ScTi7 in P-6m2 was studied in r²SCAN-L (remark: doubtful: it includes the strain energy of another functional's geometry), where its formation energy equals 0.03 eV/atom.
Within PET-MAD-S 1.6 (machine-learned potential), BaGe3Si in I4mm (remark: doubtful: it relaxed to a cell whose proportions differ from the given one's by over 8%) is found to have a volume of 22.9 Å³/atom.
BaPdSe in Cmcm was studied in r²SCAN, where its volume equals 25.7 Å³/atom.
Within r²SCAN, Sc2AuIn in P4/mmm (at 0.5 GPa) (remark: doubtful) is found to have a mean Fermi velocity of 3.828 10⁵ m/s.
LiLuC in F-43m was studied in r²SCAN, where its density equals 7.632 g/cm³, its mean distance to the nearest neighbour equals 2.393 Å, its lattice constant a equals 5.526 Å and its mean distance from the Lu site to its 4 nearest neighbours equals 2.393 Å.
ordered MnS0.75Te0.25 in Cm was studied in r²SCAN (remark: not the ground state), where its volume equals 24.7 Å³/atom.
Within r²SCAN+SOC, Hf2Ta2C3N in Pmmm is found to have a density of states within about 0.2 eV of the Fermi level of 0.209 states/eV per atom.
SrRhNiGa2 in I-4m2 was studied in rSCAN, where its volume equals 18.7 Å³/atom.
beta1-Cu3Al was studied in PBEsol, where its volume equals 12.0 Å³/atom.
VTa2Mo in P4/mmm was studied in WC, where its volume equals 15.9 Å³/atom.
Sr5S4Se in C2/m was studied in PBEsol, where its mean distance from the Sr site to its 6 nearest neighbours equals 3.008 Å.
InBiTe2 in R-3m was studied in HSE06, where its lowest optical phonon at the zone centre (negative if imaginary) equals 36.27 cm⁻¹.